r²SCAN predicts that ScHfP2 [R-3m] (remark: metallic, and in good metals electrons carry most of the heat) has an electronic heat conductivity λ_e at 300 K by the Wiedemann–Franz–Lorenz law of 43 W/m-K, a ratio of bulk modulus to shear modulus of 1.51, a speed of longitudinal sound waves of 6.01 km/s, a transverse wave speed c_T of 3.56 km/s, an average sound velocity of 3.94 km/s, a T_Debye of 446 K and a κ_L,min of 1.1 W/m-K.

r²SCAN predicts that B2 W0.5Mo0.5 (remark: metallic, and in good metals electrons carry most of the heat) has an electronic heat conductivity λ_e at 300 K by the Wiedemann–Franz–Lorenz law of 120 W/m-K, a ratio of bulk modulus to shear modulus of 2.08, a speed of longitudinal sound waves of 5.76 km/s, a transverse wave speed c_T of 3.12 km/s, an average sound velocity of 3.48 km/s, a T_Debye of 413 K and a κ_L,min of 1.1 W/m-K.

r²SCAN predicts that Sr3In4Pb [Cmcm] (remark: metallic, and in good metals electrons carry most of the heat) has an electronic heat conductivity λ_e at 300 K by the Wiedemann–Franz–Lorenz law of 9.8 W/m-K, a ratio of bulk modulus to shear modulus of 1.49, a speed of longitudinal sound waves of 3.37 km/s, a transverse wave speed c_T of 2.01 km/s, an average sound velocity of 2.22 km/s, a T_Debye of 209 K and a κ_L,min of 0.41 W/m-K.

r²SCAN gives Sc2RuIn [P4/mmm] (remark: metallic, and in good metals electrons carry most of the heat) an electronic heat conductivity λ_e at 300 K by the Wiedemann–Franz–Lorenz law of 54 W/m-K, a ratio of bulk modulus to shear modulus of 1.84, a speed of longitudinal sound waves of 5.15 km/s, a transverse wave speed c_T of 2.89 km/s, an average sound velocity of 3.22 km/s, a T_Debye of 357 K and a κ_L,min of 0.84 W/m-K.

r²SCAN predicts that Ti2GaN [R-3m, No. 166] (remark: metallic, and in good metals electrons carry most of the heat) has an electronic heat conductivity λ_e at 300 K by the Wiedemann–Franz–Lorenz law of 31 W/m-K, a ratio of bulk modulus to shear modulus of 1.60, a speed of longitudinal sound waves of 7.31 km/s, a transverse wave speed c_T of 4.27 km/s, an average sound velocity of 4.74 km/s, a T_Debye of 601 K and a κ_L,min of 1.6 W/m-K.

r²SCAN gives ScPtAl [Pnma, No. 62] (remark: metallic, and in good metals electrons carry most of the heat) an electronic heat conductivity λ_e at 300 K by the Wiedemann–Franz–Lorenz law of 24 W/m-K, a ratio of bulk modulus to shear modulus of 3.62, a speed of longitudinal sound waves of 4.68 km/s, a transverse wave speed c_T of 2.10 km/s, an average sound velocity of 2.37 km/s, a T_Debye of 272 K and a κ_L,min of 0.73 W/m-K.

r²SCAN predicts that W2Si [I4/mcm] (remark: metallic, and in good metals electrons carry most of the heat) has an electronic heat conductivity λ_e at 300 K by the Wiedemann–Franz–Lorenz law of 32 W/m-K, a ratio of bulk modulus to shear modulus of 2.04, a speed of longitudinal sound waves of 5.70 km/s, a transverse wave speed c_T of 3.11 km/s, an average sound velocity of 3.47 km/s, a T_Debye of 424 K and a κ_L,min of 1.1 W/m-K.

r²SCAN gives Pt2AgZn [P4/mmm, No. 123] (remark: metallic, and in good metals electrons carry most of the heat) an electronic heat conductivity λ_e at 300 K by the Wiedemann–Franz–Lorenz law of 210 W/m-K, a ratio of bulk modulus to shear modulus of 3.20, a speed of longitudinal sound waves of 4.07 km/s, a transverse wave speed c_T of 1.91 km/s, an average sound velocity of 2.15 km/s, a T_Debye of 259 K and a κ_L,min of 0.72 W/m-K.